Calculated properties

[DFT (PBEsol)] V2Au3 [P4/nmm, #129], (110) surface, 7.0 Å film (remark: not the ground state; doubtful): largest single-site spin moment (m_max) = 1.900 μB
[DFT (r2SCAN)] rutile germanium dioxide [P42/mnm, #136], niobium substituting for germanium (Nb_Ge), 1 in 16 (remark: doubtful): largest single-site spin moment (m_max) = 0.543 μB
[SOGGA] Mo3VTe8 [P-6m2, #187], neutral molybdenum monovacancy (v_Mo) (site 1 of 2), 36-atom cell: largest single-site spin moment (m_max) = 0.907 μB
[HISS] PbMn2Cl6 [P-31m]: largest single-site spin moment (m_max) = 4.646 μB
[DFT (r2SCAN)] BaFe2B2O7 [R32, #155], nitrogen substituting for oxygen (N_O) (2-fold site), 1 in 28 (remark: not the ground state): largest single-site spin moment (m_max) = 3.848 μB
[DFT (PBEsol)] double perovskite strontium aluminum niobate, rhenium substituting for niobium (Re_Nb), 1 in 4 (remark: doubtful: two programs disagree under PBEsol): largest single-site spin moment (m_max) = 0.827 μB
[PBEsol+SOC] neodymium oxybromide (NdOBr) [P4/nmm, #129]: largest single-site spin moment (m_max) = 2.819 μB, largest magnitude of the atomic orbital moment μL = 2.257 μB
[hybrid DFT (HSE06)] thortveitite-type indium disilicate, molybdenum substituting for indium (Mo_In), 1 in 6 (remark: doubtful: two programs disagree under PBEsol): largest single-site spin moment (m_max) = 1.984 μB